DFT results

Crystal  Symmetry  Functional  Result
tetragonal WFe2O6  P42/mnm, #136  r2SCAN meta-GGA  density 6.81 g/cm³; energy above competing phases 30 meV/atom; cohesive energy 5.75 eV/atom
Cu3Fe4ThO12  Im-3  r2SCAN+U  largest atomic moment 3.90 μB; magnetisation 0.00 T; size of the spin polarisation at Fermi level 0.0 %; lead of parallel spins over the best other order -126 meV per magnetic atom